Calculated properties

r2SCAN with HSE06 band edges predicts that the PdGa–H-terminated diamond(100) interface (remark: this method failed its lab check) has an n-type SBH of 4.89 eV and a p-type SBH of 0.41 eV.
r2SCAN+rVV10 with HSE06 band edges gives Au(001) in contact with Li$_2$O(110) an n-type SBH of 4.18 eV.
r2SCAN with HSE06 band edges gives the Hf–BAs(110) interface (remark: this method failed a lab check: a barrier's change between two contacts on one III–V crystal; this method failed a lab check: a barrier's change between two nitrides or other such compounds on Si or Ge) an n-type SBH of 1.08 eV and a p-type SBH of 0.68 eV.
DFT (r2SCAN) predicts that the TiSi(010) contact on Si(110) (remark: an idealized interface; this method failed its lab check) has a Schottky barrier height for electrons, φ$_{Bn}$ of 0.29 eV and a φ$_B$,p of 0.49 eV.
r2SCAN with HSE06 band edges gives the GdB$_6$–ZnO(0001) interface (remark: this method failed its lab check; 4f levels left out) an n-type SBH of -1.18 eV and a p-type SBH of 3.68 eV.
r2SCAN with HSE06 band edges predicts that VPt on 3C-SiC(110) (remark: this method failed its lab check) has an n-type SBH of 0.69 eV and a p-type SBH of 1.54 eV.
r2SCAN with HSE06 band edges predicts that the YIr–6H-SiC(0001) interface (remark: this method failed its lab check) has an n-type SBH of 1.16 eV and a p-type SBH of 1.75 eV.
r2SCAN with HSE06 band edges predicts that MoPt2Si3 on 3C-SiC(001) (remark: this method failed its lab check) has an n-type SBH of 0.43 eV and a p-type SBH of 1.79 eV.
r2SCAN with HSE06 band edges gives Zr on GaAs(110) (remark: this method failed a lab check: a barrier's change between two contacts on one III–V crystal; this method failed a lab check: a barrier's change between two nitrides or other such compounds on Si or Ge) an n-type SBH of 0.48 eV and a p-type SBH of 0.74 eV. In the lab, Zr on GaAs shows a Schottky barrier for electrons of 0.77 eV (film, 1e+16 carriers per cm³, MOCVD-grown GaAs, metal deposited in UHV, I-V).
r2SCAN with HSE06 band edges predicts that the GdSi–Si(100) interface, with Ag segregation (remark: this method failed its lab check; 4f levels left out) has an n-type SBH of 0.35 eV and a p-type SBH of 0.77 eV.
r2SCAN with HSE06 band edges gives NiAs on SiGe(001) (remark: this method failed its lab check) an n-type SBH of 0.67 eV and a p-type SBH of 0.36 eV.
r2SCAN+rVV10 with HSE06 band edges predicts that ErSb(100) on top of SiO$_2$(001) [I$\bar{4}$2d] (remark: this method failed a lab check: a barrier's change between two metals on one substrate; 4f levels left out) has an n-type SBH of 3.00 eV and a p-type SBH of 4.83 eV.